First-principles data

* anti-ReO3 copper nitride: LDA theoretical highest occupied to lowest unoccupied eigenvalue gap 0.146 eV
* pyrite-type lead dioxide, P substituting for O, 1/16 substitution: HSE06 theoretical highest occupied to lowest unoccupied eigenvalue gap 0.000 eV
* NaZnP in P63/mmc, Li substituting for Zn, 1 in 8: HSE06 theoretical highest occupied to lowest unoccupied eigenvalue gap 0.000 eV
* In3Ga2N5 in Cm: PBEsol+D3 theoretical highest occupied to lowest unoccupied eigenvalue gap 0.000 eV
* GaBAs2 in P3m1, Se substituting for As (site 3 of 6), 1/24 substitution: BEEF-vdW (remark: doubtful: the moment doesn't fit the electron count, so bands are partly filled on this k-mesh) theoretical highest occupied to lowest unoccupied eigenvalue gap 0.000 eV
* rock-salt SnSe in Fm-3m, Zn substituting for Sn, 1 in 16: LDA theoretical highest occupied to lowest unoccupied eigenvalue gap 0.000 eV
* In7P2As2Sb3 in Cm, Bi substituting for As (site 2 of 2), 1/6 substitution: HSE06 theoretical highest occupied to lowest unoccupied eigenvalue gap 0.104 eV
* CoIrTiSi in F-43m, Mg substituting for Ti, doped with 25% magnesium: LDA (remark: not the ground state; doubtful: the moment doesn't fit the electron count, so bands are partly filled on this k-mesh) theoretical highest occupied to lowest unoccupied eigenvalue gap 0.000 eV